Calculated properties

* PbBi2Te4, sheet: PBEsol electron affinity 4.43 eV
* YI3, sheet: HSE06 electron affinity 3.15 eV
* ordered SbOCl0.5Br0.5, sheet, +4.8% uniaxial strain in its plane, at right angles to a shortest lattice vector: PBEsol electron affinity 4.82 eV
* GeSSe, sheet, +3% biaxial strain in its plane: LAK (remark: doubtful) electron affinity 5.98 eV
* GaSnSbS4, sheet: WC (remark: doubtful) electron affinity 4.70 eV
* MnFeP2Se6, sheet: PBE electron affinity 4.44 eV
* Sb2Se3, sheet: HSE06@PBE electron affinity 4.07 eV
* GaN, sheet: rSCAN electron affinity 3.14 eV